First-principles data

## MgZnO<sub>2</sub> (magnesium zinc oxide) [#65]
DFT (r2SCAN) results
remark: doubtful: it includes the strain energy of another functional's geometry
enthalpy of mixing ΔH<sub>mix</sub> from the P42/mnm end members ZnO and MgO: -3.596 meV atom⁻¹